We ran HISS on an osmium-on-hafnium substitution (OsHf) in monoclinic HfO2 [P21/c, monoclinic] (net spin 1 μB at charge +3 and 2 μB at charge +2) (remark: such values missed their lab check) and found that its relaxation energy (charge +3, from the geometry of charge +2) is 0.91 eV, its Huang Rhys factor (charge +3, from the geometry of charge +2) is 22, its effective phonon energy (charge +3, along the +3/+2 configuration coordinate) is 34 meV, its relaxation energy (charge +2, from the geometry of charge +3) is 0.99 eV, its Huang Rhys factor (charge +2, from the geometry of charge +3) is 24 and its effective phonon energy (charge +2, along the +3/+2 configuration coordinate) is 34 meV.
We ran DD-r2SCAN on an antimony–chlorine defect pair (Sb_Si–Cl_i) in Si (net spin 1 μB at charge +1 and 0 μB at charge 0, in a metastable form at charge +1) (remark: it has rearranged away from the named sites; one charge is never the lowest (negative U); the pair isn't bound at some charges; such values missed their lab check) and found that its relaxation energy (charge +1, from the geometry of charge 0) is 0.16 eV, its Huang Rhys factor (charge +1, from the geometry of charge 0) is 14, its effective phonon energy (charge +1, along the +1/0 configuration coordinate) is 11 meV, its relaxation energy (charge 0, from the geometry of charge +1) is 0.16 eV, its Huang Rhys factor (charge 0, from the geometry of charge +1) is 14 and its effective phonon energy (charge 0, along the +1/0 configuration coordinate) is 11 meV.
We ran DD-r2SCAN on a cadmium-on-silicon substitution (CdSi) in beta-Si3N4 (net spin 2 μB at charge 0 and 1 μB at charge -1) (remark: the spin is unsure; such values missed their lab check) and found that its relaxation energy (charge 0, from the geometry of charge -1) is 0.69 eV, its Huang Rhys factor (charge 0, from the geometry of charge -1) is 12, its effective phonon energy (charge 0, along the 0/-1 configuration coordinate) is 46 meV, its relaxation energy (charge -1, from the geometry of charge 0) is 0.86 eV, its Huang Rhys factor (charge -1, from the geometry of charge 0) is 14 and its effective phonon energy (charge -1, along the 0/-1 configuration coordinate) is 52 meV.
When B on Si's site next to a vacancy of O in alpha-quartz SiO2 [P3221] (net spin 1 μB at charge 0 and 0 μB at charge -1) is calculated with HISS (remark: the pair isn't bound at some charges; such values missed their lab check), the relaxation energy (charge 0, from the geometry of charge -1) is 3.24 eV and the relaxation energy (charge -1, from the geometry of charge 0) is 1.94 eV.